Simulation summary

At the r2SCAN+rVV10 level, Hf$_{0.5}$Zr$_{0.5}$O$_{2}$:Sr (Pca2₁, 3.12% cation-site substitution, 1.56% of O sites vacant for charge balance) (uniform cation-plane-crossing switching path through Pbcm (oxygen crosses), (111) film, ε$_{biax}$ = +3%, one quasirandom Zr$_{16}$Hf$_{15}$SrO$_{63}$ cell) shows a transition-state cell volume normalized per cation site of 34.40 Å3 and a theoretical energy band gap (at the transition state) of 3.90 eV.